Computed values

With r²SCAN+rVV10, we obtain for Ho-substituted Pbca HfO2 (antipolar orthorhombic), Ho/(all cations) = 6.25%, compensating O vacancy site fraction = 1.56% (σ = 0, single SQS configuration, Hf30Ho2O63) a volume per cation site of 33.31 Å³. With PBEsol ΔSCF on r²SCAN+rVV10 geometries, we obtain for a C atom (in C8H11O2Si; bonded to H and 2 C; one of 5 alike) of the adsorbed product of the step O-H* + SiPh(OMe)3 → O-SiPh(OMe)2* + MeOH on HfO2(-111) (monoclinic, hydroxylated, 2.3 terminal OH nm⁻² + 2.3 bridging OH nm⁻²) (areal coverage of 0.76 per square nanometer) (remark: not checked against measurements; the product may have lower forms) a core-level C 1s binding-energy shift (relative to C bonded to H and 2 C in gaseous SiPh(OMe)3, a mean over 2 such atoms) of -0.57 eV. With HISS, we obtain for a vacancy of O next to interstitial H in α-quartz SiO2 (space group P3221) (net spin 0 μB at charge +1 and 1 μB at charge 0) (remark: one charge is never the lowest (negative U); one vibration describes it poorly; such values missed their lab check) a Huang Rhys factor (charge +1, from the geometry of charge 0) of 86, an effective phonon energy (charge +1, along the +1/0 configuration coordinate) of 33 meV, an effective phonon energy (charge 0, along the +1/0 configuration coordinate) of 18 meV and an emission width at 0 K (hole capture at charge 0) of 0.55 eV. Calculations on an interstitially incorporated O2 molecule in amorphous-phase In2O3 with HSE06 (relaxed in HSE06) (remark: a learned potential made the glass; not checked against measurements; it may sooner change its charge at most sites; a lower hop is often missed; one hop doesn't show how mobile it is; the sites that gave a value needn't be typical) yield a standard deviation over sites beside voids of the lowest single-hop barrier (charge 0, O2 moves to another place) of 1.09 eV. Calculations on the second transition state in the aqueous cleavage of the Si-Si bond of Si(SiH3)2(OH)-SiH3 (a cluster model of silicon) by OH⁻ (4 further explicit waters, etchant at 1 mol/L, associative path; at this point: Si-Si breaks) with B3LYP-D4/C-PCM yield a Si-Si distance (bond to the leaving group) of 3.650 Å and a magnitude of the imaginary frequency of 34 cm-1. Calculations on a C atom (in C2H5; bonded to 3 H and C) of the adsorbed product of the step Ge-H* + ZnEt2 → Ge-Et* + ZnHEt on Ge(100)-(2×1), with one H on each dimer atom (coverage 0.78 per nm²) with HSE06 ΔSCF on r²SCAN+rVV10 geometries (remark: not checked against measurements; the product may have lower forms) yield a core-level C 1s binding-energy shift (relative to C bonded to 3 H and C in gaseous ZnEt2) of -1.06 eV. With r²SCAN, we obtain for a single O vacancy in the near-interface region of an amorphous SiO2/(-201)-oriented β-Ga2O3 structure (site 3.0 Å inside β-Ga2O3, measured from interface 2, coordinated by 4 Ga) (remark: one site in one model; shallow levels aren't counted; includes a wider rearrangement of the stack) a stable charge with the Fermi level at the VBM of β-Ga2O3 of 2 e and a stable charge with the Fermi level at the CBM of β-Ga2O3 of 0.00 e. With LAK ΔSCF on r²SCAN geometries, we obtain for an In atom (neighbours O at 2.13, 2.13, 2.16, 2.20 and 2.31 Å; H at 2.02 Å; nearest metal Ga at 3.02 Å; 2.02 Å from the defect) at an O vacancy holding one H (charge -1; as H on metal; the missing O was bonded to 4 In; nearest metals In at 2.2 Å, In at 2.3 Å, In at 2.5 Å, In at 2.6 Å and Ga at 3.5 Å) in amorphous phase of In-Ga-Zn-O with 3:1:1 cation stoichiometry (remark: not checked against measurements; a learned potential made the glass; it may ionize in a larger cell; metals trap two of the electrons, and in HSE06 such forms are almost never as stable as charge +1; without the cell's charged background, about 0.2 eV higher per unit of positive charge) a core-level In 3d binding-energy shift (relative to its element's mean in the defect-free film) of 0.32 eV. With r²SCAN ΔSCF, we obtain for a Ga atom (with a share of the trapped electrons; neighbours O at 1.84, 1.92 and 1.95 Å; nearest metal Ga at 2.47 Å; 1.65 Å from the defect) at an O vacancy with one H 2.8 Å away (charge -1; as H on metal; the missing O was bonded to 3 Ga; the metals nearest to the vacant site are Ga at 1.5 Å, Ga at 1.6 Å, Ga at 2.3 Å, Ga at 2.9 Å and Ga at 3.1 Å) in amorphous GaZnO_x (Ga/Zn = 5/1) (remark: not checked against measurements; a learned potential made the glass; metals trap two of the electrons; without the cell's charged background, about 0.2 eV higher per unit of positive charge) a core-level Ga 2p binding-energy shift (relative to its element's mean in the defect-free film) of -0.83 eV. With optB86b-vdW, we obtain for a 3-layer stack of α-In2Se3-type In2S3 (fourfold side down) in AbBcA BcCaB CaAbC stacking (sites lettered from the bottom, anions in capitals) (remark: not checked against measurements; rough, as the gap is nearly or fully closed; this method probably binds layers somewhat too strongly) an interlayer binding energy (per interface) of 20.81 meV/Å². Calculations on *CH3CH2CH2CH3 → *CH3CH2CH2CH2 + *H on the Co/Si-terminated CoSi2(110) facet with harmonic transition-state theory on rev-vdW-DF2 (remark: this method missed its lab check on barriers) yield a log10 of the forward rate constant in s⁻¹ (200 °C) of 2.4, a log10 of the forward rate constant in s⁻¹ (300 °C) of 4.1, a log10 of the forward rate constant in s⁻¹ (400 °C) of 5.2, a log10 of the backward rate constant in s⁻¹ (300 °C, per site at unit coverages) of 5.0 and a log10 of the reaction probability per collision from the gas (300 °C) of -7.9. With r²SCAN, we obtain for an O atom (bonded to 3 In and 1 Zn; 3.20 Å from the defect) at an O vacancy (charge 0; the missing O was bonded to 1 In and 3 Zn; nearest metals Zn at 1.7 Å, Zn at 1.7 Å, Zn at 1.7 Å, In at 2.5 Å and In at 3.4 Å) in amorphous InZnO_x (In/Zn = 1/5) (remark: such values missed their lab check; a learned potential made the glass) a quadrupole coupling C_Q of ¹⁷O of 3.02 MHz and a field-gradient asymmetry η of 0.43. With HSE06 on r²SCAN geometries, we obtain for an O atom (bonded to 1 Ga and 2 Zn; to 2 Ga and 2 Zn without the defect; 3.39 Å from the defect) at an O vacancy (charge +2; the missing O was bonded to 2 Ga and 1 Zn; nearest metals Ga at 2.0 Å, Ga at 2.4 Å, Zn at 2.7 Å, Ga at 3.5 Å and Ga at 3.7 Å) in amorphous GaZnO_x (Ga/Zn = 1/1) (remark: such values missed their lab check; a learned potential made the glass) a quadrupole coupling C_Q of ¹⁷O of -5.05 MHz. Calculations on Si_Ga near the a-Al2O3/a-InGa3Zn2O8 interface (0.3 Å into the amorphous InGa3Zn2O8 from interface 1, at a site bonded to 4 O, Fermi level at the VBM of amorphous InGa3Zn2O8, against Si and α-Ga) with r²SCAN (remark: one site in one model; not checked against measurements) yield a formation energy (charge +1) of -4.07 eV. Calculations on the W_Hf-C_O complex in ordered Hf0.5Zr0.5O2 (space group Pc, #7) (polar orthorhombic phase, Hf and Zr in alternate (001) planes, charge +1, spin 1/2, on the O site with 2 Hf and 1 Zr at a mean 2.11 Å, about C1 symmetry, nucleus: Zr with 6 O at 2.03 to 2.26 Å and 1 C at 2.36 Å, 2.36 Å from the atom with the most spin) with HSE (remark: this charge is never the stable one) yield a net spin on the atom (in its Voronoi cell) of -0.002 electrons, a net s spin on the atom (in its PAW sphere) of -0.001 electrons and a net d spin on the atom (in its PAW sphere) of -0.003 electrons. Calculations on the 15 O atoms (those within 4 Å of the defect) at an O vacancy holding one H (charge -1; as H on metal; the missing O was bonded to 1 In, 1 Ga and 1 Zn; nearest metals Ga at 1.6 Å, Zn at 1.7 Å, In at 2.5 Å, Zn at 3.2 Å and Ga at 3.2 Å) in amorphous phase of In-Ga-Zn-O with 1:2:1 cation stoichiometry with r²SCAN (remark: not checked against measurements; a learned potential made the glass; metals trap two of the electrons, and in HSE06 such forms are almost never as stable as charge +1; without the cell's charged background, about 0.2 eV higher per unit of positive charge) yield a mean initial-state O 1s binding-energy shift (relative to the same atoms without the defect) of -0.26 eV.